tetragonal samarium rhodium silicide (SmRh2Si2) in I4/mmm, #139, (105)-oriented surface / DFT-r2SCAN / WF: 3.82 eV
triclinic Tl4SiCS6 in P-1, #2 / r²SCAN+rVV10 / E_hull (compound itself excluded from the hull): 69 meV per atom / cohesive energy (E_coh): 3.77 eV/atom